According to ωB97M-V without VV10//ωB97X-D3(BJ), gaseous Mn(O2CH)2 (name: bis(formato)manganese) has a dipole moment of 0.01 D.
At the ωB97M-V//ωB97X-D3(BJ) level, dissociative electron attachment to gas-phase PO(OH) yielding O⁻ and P(OH) (remark: not checked against measurements) shows a thermochemical threshold energy at 0 K of 5.74 eV.
At the DLPNO-CCSD(T)/CBS//B3LYP-D4 plus ωB97M-V/SMD solvation level, the aqueous cleavage of the Si-H bond of Si(SiH3)(NH2)(OH)-H (a cluster model of silicon with nitrogen) by F⁻ (3 further explicit waters, etchant at 1 mol/L, an alternative to the lowest path found, associative path) (remark: this method missed its lab check) shows a Gibbs energy barrier at 25 °C (largest rise from the reactants or any minimum reached first) of 94.6 kJ/mol.
At the scalar-relativistic LDA level, a neutral Kr atom interacting with a neutral La atom in vacuum (energy: CM frame, scattering: classical, potential: repulsive part, state: lowest found) (remark: not checked against measurements) shows a momentum-transfer cross section (at 100 eV) of 5.72 Å², a momentum-transfer cross section (at 300 eV) of 3.46 Å², a momentum-transfer cross section (at 1000 eV) of 1.84 Å² and a momentum-transfer cross section (at 3000 eV) of 0.977 Å².